Computed values

Ti7W5 (space group Cmmm), -3% biaxial strain in the (001) plane by DFT (r2SCAN) -> calculated band gap 0.0 eV
Nb2V3Mo (space group R-3m), -3% biaxial strain in the (0001) plane, other dimensions held by hybrid DFT (HSE06) -> calculated band gap 0.0 eV
NbPd6Cu (space group Amm2), +3% biaxial strain in the (010) plane, other dimensions held by hybrid DFT (HSE06) -> calculated band gap 0.0 eV
Ag3VO4 (space group P-43m) by WC (remark: doubtful: the gap is so narrow that the bands may be crossed or inverted) -> calculated band gap 0.0 eV
Zn2GeSnAs4 (space group I-42m) by hybrid DFT (HSE06) -> calculated band gap 0.4 eV
PdPt2SbTe (space group P21/m) by hybrid DFT (HSE06) -> calculated band gap 0.0 eV
Sc5TiZn6 (space group Immm) by hybrid DFT (HSE06) -> calculated band gap 0.0 eV
BaAl2ZrO6 (space group P21/c) by hybrid DFT (HSE06) -> calculated band gap 5.7 eV